Compound & System & Theory & Remark & Ratio of step energies (this one's per length to that of the step along [1-10]) \\
\hline
molybdenum disilicide & step running along the [001] direction on the (110) facet, C11b structure, unreconstructed, one layer high & RPBE on rescaled PBEsol geometries & the same calculation in r2SCAN+rVV10 missed its lab check; not converged with the slab's thickness or the k-mesh & 3.09 \\